Formula & Space group & Case & Theory & Remark & Result \\
\hline
Sc$_2$MnAuC & P4/mmm & at 6 GPa & HSE06 & not the ground state & lowest optical phonon at the zone centre (negative if imaginary) 89.88 cm⁻¹ \\
MgZrAuPd & F$\bar{4}$3m & - & PET-OMat-S (machine-learned potential) & - & lowest optical phonon at the zone centre (negative if imaginary) 59.03 cm⁻¹ \\
In$_5$GaAs$_6$ & P31m & - & PBEsol & - & lowest optical phonon at the zone centre (negative if imaginary) 40.16 cm⁻¹; mean lattice thermal conductivity at 300 K 13.67 W/(m K); lattice thermal conductivity across the c axis at 300 K 13.36 W/(m K); lattice thermal conductivity along the c axis at 300 K 14.29 W/(m K); mean lattice thermal conductivity at 300 K with a single isotope of each element 13.70 W/(m K) \\
ordered Sn$_{0.5}$Ge$_{0.5}$ & C2/m & at 4 GPa & PBEsol & - & lowest optical phonon at the zone centre (negative if imaginary) 33.32 cm⁻¹ \\